At the B3LYP-D4/C-PCM level, the first transition state in the aqueous oxidation of the Ge-Si bond of Ge(SiH3)2(OH)-SiH3 (a cluster model of SiGe) by H2O2 with NH3 (3 further explicit waters, etchant at 1 mol/L, its parts already together, multistep oxidation; at this point: Si-O forms and H transfer) shows a length of the Ge–Si bond to the leaving group of 2.398 Å and an unsigned wavenumber of the imaginary mode of 315 1/cm.
At the B3LYP-D4/C-PCM level, the intermediate in the aqueous cleavage of the Ge-Si bond of GeH2(SiH3)-SiH3 (a cluster model of SiGe) by water (6 further explicit waters, in pure water, direct path with no adduct; at this point: with the bond broken and a new group on the center) shows a length of the Ge–Si bond to the leaving group of 4.496 Å, a d(Ge–O) of the new bond of 1.840 Å and an angle θ between the newly formed bond and the bond to the leaving group (LG) of 39 °.
At the B3LYP-D4/C-PCM level, the second intermediate in the aqueous oxidation of the Ge-Si bond of GeH(OH)2-SiH3 (a cluster model of SiGe) by H2O2 with F⁻ (3 further explicit waters, etchant at 1 mol/L, its parts already together, multistep oxidation; at this point: with the bond broken and nothing in its place) shows a length of the Ge–Si bond to the leaving group of 5.301 Å.